Computed values

Calculations on a neutral Al-on-Ni antisite in NiGa<sub>2</sub>Al [P2<sub>1</sub>/m, No. 11] (24-atom cell, from the pure elements) with PET-OMat-S (machine-learned potential) yield a formation energy of 1.89 eV.
With r²SCAN, we obtain for the (11-20) face of TaCu<sub>2</sub> [P6/mmm, No. 191] (6.3 Å film) a surface formation energy of 2.42 J/m2.
Calculations on the (110) face of Co<sub>2</sub>PtCu<sub>2</sub> [Immm, No. 71] (6.3 Å film) with HSE (remark: doubtful: it includes the strain energy of another functional's geometry) yield a surface formation energy of 1.30 J/m2.
With r²SCAN-L, we obtain for Sc2Co3Al [P63/mmc] (remark: doubtful: it includes the strain energy of another functional's geometry) a formation energy of -0.41 eV/atom.
Calculations on a neutral In vacancy (next to 1 In, 2 S and 1 Se) in a sheet of ordered InSe<sub>0.5</sub>S<sub>0.5</sub> (32-atom cell) with WC (remark: doubtful) yield a workfunction of 5.97 eV.
Calculations on Cd substituting for Sc in Sc2WRh9 [P4/mmm] (1 in 8) with PET-OMat-S (machine-learned potential) yield a ΔE<sub>sub</sub> of 2.81 eV.
Calculations on Ti4Pd4Zn [I4/mmm] with HSE yield a DOS within ~0.4 eV of E<sub>F</sub> of 0.601 states/eV per atom.
With GGA-PBEsol, we obtain for Au substituting for Ni in HNiOCl [Cm] (1 in 9) (remark: doubtful) a total spin moment per cell of 17 μB.
With GGA-PBEsol, we obtain for Cu<sub>2</sub>CdSiS<sub>2</sub>Se<sub>2</sub> [Fmm2, No. 42] an electron band mass of 0.13 mₑ.
Calculations on Co substituting for Mg in MgTa2O6 [P42/mnm] (1 in 4) with HSE yield an a-axis length of 4.729 Å, a cell length c of 9.177 Å, a mean dopant–neighbour distance over the 6 closest atoms of 2.112 Å and a change in cell volume per atom of 0.176 %.
Calculations on a sheet of epsilon-InSe [P-6m2] (3 layers) with PBEsol+D3(BJ) yield an electron band mass of 0.14 mₑ.
Calculations on TiNb<sub>4</sub>Mo<sub>5</sub> [P4/mmm, No. 123] with GGA-PBEsol yield a lowest ω<sub>opt</sub>(Γ) (< 0 if imaginary) of 45.17 cm-1.
Calculations on a neutral Ga vacancy (next to 2 As, 1 P and 1 Sb) in Ga<sub>4</sub>P<sub>2</sub>AsSb [Pm, No. 6] (32-atom cell, from the pure elements) with BEEF-vdW (remark: doubtful) yield a formation energy of 2.05 eV.
Calculations on Cu at the Ag position in Y<sub>2</sub>Pd<sub>5</sub>Ag [I4/mmm, No. 139] (1 in 4) with r²SCAN yield a ΔE<sub>sub</sub> of 0.14 eV.
With r²SCAN, we obtain for Ti at the Ta position in Ta<sub>2</sub>Si (ditantalum silicide) [I4/mcm, No. 140] (1 in 16) a DOS within ~0.4 eV of E<sub>F</sub> of 0.546 states/eV per atom.
Calculations on the (100) face of Ag<sub>5</sub>F<sub>3</sub>Br<sub>2</sub> [C2/m, No. 12] (10.3 Å film) with HSE yield a calculated smallest valence-to-conduction band gap at the same k-point of 1.537 eV.
With rigid-ion Morse (force field), we obtain for Ti<sub>2</sub>GeO<sub>6</sub> [P4<sub>2</sub>/mnm, No. 136] (remark: without LO-TO splitting) an ω<sub>max</sub>(Γ) of 913 cm-1.
With MACE-MPA-0 (machine-learned potential), we obtain for Co4Ag4Cu3Ru [Cm] a formation energy of 0.34 eV/atom.
With PET-OMat-S (machine-learned potential), we obtain for a neutral Rh vacancy in SmRh [Pm-3m] (32-atom cell, Sm-rich) a formation energy of -0.13 eV.
With HISS, we obtain for a film with its surfaces parallel to the (110) planes of PdAuIn<sub>2</sub> (about 12 Å thick, with Sb for the outermost In) a calculated electronic band gap of 0.00 eV.
Calculations on Nb<sub>3</sub>Ge (niobium-germanium) [Cmcm, No. 63] with r²SCAN+D3(BJ)-ATM yield a DOS within ~0.4 eV of E<sub>F</sub> of 0.621 states/eV per atom.
With r²SCAN, we obtain for the (010) face of Ag<sub>7</sub>Cu<sub>3</sub> [Amm2, No. 38] (7.9 Å film) a mean nearest-neighbor separation of 2.636 Å, a film thickness measured between the outermost atomic centers of 6.312 Å and a minimum interatomic distance of 2.415 Å.
With r²SCAN, we obtain for Sr<sub>6</sub>N<sub>2</sub>BiSb [Fm-3m, No. 225] a speed of sound (shear waves, polycrystal) of 2.807 km/s and a Debye temperature from elastic constants of 301.9 K.
With GGA-PBEsol, we obtain for V12Ir3Rh [Fm-3] an atomic volume of 13.2 Å³ per atom.
With TM, we obtain for Ta<sub>7</sub>BiGa<sub>4</sub>C<sub>4</sub> [Cm, No. 8] (close pair) (remark: doubtful: it includes the strain energy of another functional's geometry) a pairwise interaction energy ΔE<sub>int</sub> (positive = repulsive) of -1.274 eV.
Calculations on a film with its surfaces parallel to the (11-20) planes of Pt<sub>7</sub>Ni<sub>2</sub> (about 7 Å thick ({211} on the underlying cubic axes), with Ir for the outermost Pt) with r²SCAN yield a magnetic moment per atom of 0.43 μB per atom.
With r²SCAN, we obtain for the (10-10) face of BaIrGa<sub>2</sub> [R-3m, No. 166] (12.3 Å film) a calculated electronic band gap of 0.00 eV.
Calculations on Pt at the vanadium position in zircon-type gadolinium vanadate (1 in 6) with GGA-PBEsol yield a total spin moment per cell of 43 μB and a maximum site-projected spin moment of 6.789 μB.
Calculations on a neutral Ti vacancy in ZrTiSnS6 [P3m1] (36-atom cell, from the pure elements) with r²SCAN+D3(BJ) yield a formation energy of 8.20 eV.
Calculations on Zr at the Ti position (next to 8 Al, 1 Ta and 3 Ti) in Ti<sub>5</sub>TaAl<sub>6</sub> [Cmmm, No. 65] (1 in 15) with r²SCAN+D3(BJ)-ATM yield a DOS within ~0.4 eV of E<sub>F</sub> of 0.697 states/eV per atom.
Calculations on the (100) surface of SnSeTe [C2/m] (5.8 Å film) with HSE (remark: doubtful) yield a calculated smallest valence-to-conduction band gap at the same k-point of 0.644 eV.
Calculations on the (110) face of Rh<sub>5</sub>Zn<sub>4</sub>Si [P4/mmm, No. 123] (8.3 Å film) with r²SCAN yield a mean nearest-neighbor separation of 2.513 Å, a film thickness measured between the outermost atomic centers of 6.433 Å and a minimum interatomic distance of 2.394 Å.